[ωB97M-V//r2SCAN+rVV10] InF₃(011̄2) surface, ligand transfer F* + Al(C2H5)3 → C2H5* + AlF(C2H5)2, which hands C2H5 to a top In atom (originally bonded to 6 F), A = 1.17 nm² per surface cell (remark: not checked against measurements): reactant adsorption energy before reaction (negative means binding) = -2.25 eV, ΔE_rxn (separated reactants → separated products) = -0.57 eV, reaction energy from the separated reactants to the adsorbed products, before desorption = -2.21 eV, energy to desorb the gaseous product = 1.63 eV, reaction energy from the separated reactants to the separated products, in the surface's lowest form found = -0.71 eV
[HSE06-D3(BJ)//r2SCAN+rVV10] hydrogen-terminated germanium (110) with one Ge-H bond per top-layer atom, etch step (*Ge)(*GeH)2Ge(OH) + H2O(g) → (*Ge)(*GeH)Ge(OH)2 + *GeH2 (H2O breaking the Ge-Ge chain bond), 1.36 nm² slab model (remark: not checked against measurements): E_ads of the reactant (negative if bound) = -0.34 eV, reaction energy from separated reactants to product = 0.98 eV
[r2SCAN+rVV10] Si(100)-(2×1):H with one H per dimer atom, etch step (*Si)2(*SiH)Si• + C2F6(g) → (*Si)2(*SiH)SiF + CF3(CF2)(g) (the dangling bond taking F from C2F6), 1.18 nm² slab model (remark: not checked against measurements): E_ads of the reactant (negative if bound) = -0.26 eV, ΔE (separated reactants → separated products) = -0.49 eV, reaction energy from separated reactants to adsorbed products = -0.73 eV, E_des of the gaseous product = 0.24 eV
[HSE06-D3(BJ)//r2SCAN+rVV10 with a ωB97M-V cluster correction] α-cristobalite SiO2(101) with 4.9 single silanols per nm², reaction O-AlMe2* + glycol → O-AlMe(OCH2CH2OH)* + CH4 (co-reactant's ligand exchange; following O-H* + AlMe3 → O-AlMe2* + CH4; the grafted Al is bonded to one O and one OH of the surface), 1.63 nm² cell (remark: not checked against measurements; includes a rearrangement of the surface): E_ads before reaction (negative = bound) = -1.20 eV
[RPBE//r2SCAN+rVV10] mixed-dimer GaP(001)-(2×4) surface, otherwise clean, reaction AsH2C(CH3)3(g) + CH3* → AsHC(CH3)3* + CH4(g) (exchange with a surface group; the molecule's H atom bonds to the surface group's C atom, and the rest of the molecule stays on the surface) at a surface Ga atom, with H bonded to a neighboring P, cell area 2.36 nm² (remark: not checked against measurements): E_ads before reaction (negative = bound) = -0.06 eV, ΔE_rxn (separated reactants → separated products) = -0.41 eV, reaction energy from isolated reactants to adsorbed products (before desorption) = -0.36 eV, energy of desorption of the volatile reaction product = -0.05 eV
[r2SCAN+rVV10] β-Si₃N₄(0001) (NH₂: 6.0/nm², NH: 6.0/nm²), reaction N-H* + Ge(NMe2)4 → N-Ge(NMe2)3* + HNMe2 (first ligand exchange), lateral cell size 1.50 nm² (remark: not checked against measurements): E_ads before reaction (negative = bound) = -0.76 eV, ΔE_rxn (separated reactants → separated products) = -0.31 eV, E(separated products) − E(separated reactants) at the best site found = -0.44 eV, reaction energy from isolated reactants to adsorbed products (before desorption) = -0.78 eV, energy of desorption of the volatile reaction product = 0.48 eV
[rev-vdW-DF2//r2SCAN+rVV10] clean GaSb(110), reaction Si2H6(g) → SiH3* + SiH3* (dissociative adsorption; SiH3 goes to the Sb atom and SiH3 to the Ga atom) at two bonded surface atoms (bare Ga and bare Sb), 1.58 nm² cell (remark: not checked against measurements): reactant adsorption energy (negative if bound) = -0.48 eV, reaction energy relative to the separated reactants = -0.71 eV
[r2SCAN+rVV10] otherwise hydrogen-terminated 4H-SiC(0001) surface with steps one bilayer high, reaction SiF4(g) → SiF3* + F* (dissociative adsorption; SiF3 goes to the C atom and F to the Si atom) at an atom of a step's edge and the lower terrace's nearest (bare C and bare Si), lateral cell area of 2.62 nm² (remark: not checked against measurements): reactant adsorption energy (negative if bound) = -0.26 eV, reaction energy relative to the separated reactants = -3.27 eV
[rev-vdW-DF2//r2SCAN+rVV10] α-Al₂O₃ (0001), clean surface, etch step NF3(g) → F (on 1 Al) + NF2 (on 1 O), with the surface's O-Al and O-Al formed (NF3 breaking its N-F bond), A = 1.37 nm² per surface cell (remark: not checked against measurements): reactant adsorption energy before reaction (negative means binding) = -0.46 eV, reaction energy from the separated reactants to the product = -1.76 eV, reaction energy of the same dissociation from separated reactants to the lowest-energy product found (bonding may differ from the equation) = -2.17 eV
[rev-vdW-DF2//r2SCAN+rVV10] (112̄0) face of AlN, otherwise bare, reaction H2(g) + C2H5* → H* + C2H6(g) (exchange with a surface group; the molecule's H atom bonds to the surface group's C atom, and the rest of the molecule stays on the surface) at a surface Al atom, with H bonded to a neighboring N, cell area 1.07 nm² (remark: not checked against measurements): E_ads before reaction (negative = bound) = -0.16 eV, ΔE_rxn (separated reactants → separated products) = -0.18 eV
[ωB97M-V//r2SCAN+rVV10] (2×2) reconstruction of clean GaAs(111)A, reaction AsH3(g) → AsH2* + H* (dissociative adsorption; AsH2 goes to the Ga atom and H to the As atom) at two bonded surface atoms (bare Ga and bare As), lateral cell area of 1.66 nm² (remark: not checked against measurements): reactant adsorption energy (negative if bound) = -0.40 eV, reaction energy relative to the separated reactants = -0.47 eV
[HSE06-D3(BJ)//r2SCAN+rVV10] hydroxylated wurtzite ZnO(0001), with 5.6 bridging OH per nm², reaction O-ZnCl* + H2O → O-Zn(OH)* + HCl (co-reactant's ligand exchange; following O-H* + ZnCl2 → O-ZnCl* + HCl; the grafted Zn is bonded to one O and one OH of the surface), 1.08 nm² cell (remark: not checked against measurements; includes a rearrangement of the surface; the polar slab has an unscreened field; the reference surface relaxed to a lower form; the surface rearranged as it relaxed): E_ads before reaction (negative = bound) = -1.46 eV
[HSE06-D3(BJ)//r2SCAN+rVV10] MgF₂(110) surface, ligand transfer F* + SOCl2 → Cl* + SOFCl, which hands Cl to a top Mg atom (originally bonded to 5 F), A = 1.58 nm² per surface cell (remark: not checked against measurements): reactant adsorption energy before reaction (negative means binding) = -1.11 eV, reaction energy from the separated reactants to the adsorbed products, before desorption = 0.00 eV, reaction energy from the separated reactants to the separated products, in the surface's lowest form found = 0.70 eV
[RPBE//r2SCAN+rVV10] Si₀.₅Ge₀.₅(100)-(2×1):F (one F per dimer atom), etch step (*Ge)(*Si)SiF2 + F2(g) → (*Ge)SiF3 + *SiF (F2 breaking the Si-Si back bond; once the site has reacted with 1 F2), at the Si coordinated before reaction to two F (1.59, 1.59 Å), one Si (2.34 Å) and one Ge (2.38 Å), the 2.34 Å bond breaking, 1.22 nm² cell (remark: not checked against measurements; one random arrangement of the alloy): E_ads of the reactant (negative if bound) = 0.20 eV, reaction energy from separated reactants to product = -6.44 eV, reaction energy from separated reactants to product at the most favorable site found = -6.78 eV
[HSE06-D3(BJ)//r2SCAN+rVV10] In₂O₃(111) (bixbyite, Ia-3, clean surface), etch step *In + *OH + HF(g) → *In-F + H2O(g) (HF turning OH into H2O; once the site has reacted with 1 HF), 1.78 nm² slab model (remark: not checked against measurements): E_ads of the reactant (negative if bound) = -1.18 eV, ΔE (separated reactants → separated products) = -0.13 eV, reaction energy from separated reactants to adsorbed products = -0.50 eV, E_des of the gaseous product = 0.38 eV
[HSE06-D3(BJ)//r2SCAN+rVV10] glassy AlOF, ligand transfer F* + Si(CH3)3(NMe2) → NMe2* + SiF(CH3)3, which hands NMe2 to a top Al atom (originally bonded to 4 F and 2 O), A = 1.39 nm² per surface cell (remark: not checked against measurements; one site of one small amorphous model; the starting site has a lower form): reactant adsorption energy before reaction (negative means binding) = -0.82 eV, ΔE_rxn (separated reactants → separated products) = -0.39 eV, reaction energy from the separated reactants to the adsorbed products, before desorption = -1.59 eV, energy to desorb the gaseous product = 1.20 eV
[RPBE//r2SCAN+rVV10] bare tetragonal W2N(001), of the β-Mo2N type, etch step *NH + HF(g) → F (on 1 W) + *NH-H (HF splitting its H-F bond; once the site has reacted with 1 HF), A = 1.46 nm² per surface cell (remark: not checked against measurements; its electronic state is in doubt; the surface is metastable, as it has a lower form): reactant adsorption energy before reaction (negative means binding) = -0.33 eV, reaction energy from the separated reactants to the product = -1.65 eV
[rev-vdW-DF2//r2SCAN+rVV10] pristine monoclinic HfO₂(001), etch step *HfCl + HCl(g) → *HfCl-Cl + H (on 1 O), where Cl is shared with Hf (HCl splitting its H-Cl bond; once the site has reacted with 1 HCl), A = 1.06 nm² per surface cell (remark: not checked against measurements; the surface is metastable, as it has a lower form): reactant adsorption energy before reaction (negative means binding) = -0.22 eV, reaction energy from the separated reactants to the product = -0.88 eV
[r2SCAN+rVV10] clean InP(111)A-2×2, reaction GaCl3(g) → GaCl2* + Cl* (dissociative adsorption; GaCl2 goes to the P atom and Cl to the In atom) at two bonded surface atoms (bare In and bare P), 1.80 nm² cell (remark: not checked against measurements): reactant adsorption energy (negative if bound) = -2.19 eV, reaction energy at the most stable site found, from separated reactants to product = -0.34 eV
[ωB97M-V//r2SCAN+rVV10] LaF₃(0001) surface, ligand transfer F* + GaCl3 → Cl* + GaFCl2, which hands Cl to a top La atom (originally bonded to 9 F), A = 1.33 nm² per surface cell (remark: not checked against measurements): reactant adsorption energy before reaction (negative means binding) = -1.75 eV, ΔE_rxn (separated reactants → separated products) = 0.15 eV, reaction energy from the separated reactants to the adsorbed products, before desorption = -0.98 eV, energy to desorb the gaseous product = 1.13 eV
[rev-vdW-DF2//r2SCAN+rVV10] Cu(100) clean surface, reaction H2 → H* + H* (dissociative adsorption), lateral cell area of 1.01 nm² (remark: not checked against measurements): reactant adsorption energy (negative if bound) = 0.05 eV, reaction energy relative to the separated reactants = -0.31 eV
[rev-vdW-DF2//r2SCAN+rVV10] clean Ge(001)-2×1, reaction SiH3Cl(g) → SiH2Cl* + H* (dissociative adsorption; SiH2Cl goes to the Sn atom and H to the Ge atom) at neighbouring atoms of two dimers in one row (bare Ge and bare Sn), 2.56 nm² cell (remark: not checked against measurements): reactant adsorption energy (negative if bound) = -0.32 eV, reaction energy relative to the separated reactants = -0.64 eV
[ωB97M-V//r2SCAN+rVV10] clean GaN (101̄0), reaction N2H4(g) → NH2* + NH2* (dissociative adsorption; NH2 goes to the Ga atom and NH2 to the N atom) at two bonded surface atoms (bare Ga and bare N), lateral cell area of 1.32 nm² (remark: not checked against measurements): reactant adsorption energy (negative if bound) = -2.11 eV, reaction energy relative to the separated reactants = -2.02 eV